Computed values

Task: estimate the rev-vdW-DF2 result for PbCd3Se2Te2 [#8].
Answer: computed band gap E_g 0.77 eV

Q: What does rMGGAC give for Sr2SeS2 [#12] (on the lattice of Ba2SeS2)?
A: The computed band gap E_g is 1.92 eV.

Task: estimate the DD-RSH-CAM result for InGa2P2As [#119] (at 1.5 GPa).
Answer: computed band gap E_g 1.65 eV

Task: estimate the HSE06 result for α-Zn2V2O7 (-0.5% uniaxial strain along [001]).
Answer: computed band gap E_g 4.27 eV

Task: estimate the HISS result for Ca4Ni [#221].
Answer: computed band gap E_g 0.00 eV

Q: What does HSE06 give for TiMoInC [P-6m2]?
A: The computed band gap E_g is 0.00 eV.

Q: What does HSEsol give for ordered GaP0.875As0.125 [#156]?
A: The computed band gap E_g is 1.76 eV.

Q: What does rMS-RPBEl give for Co2PtNi [I4/mmm] (-3% biaxial strain in the (100) plane, other dimensions held)?
A: The computed band gap E_g is 0.00 eV.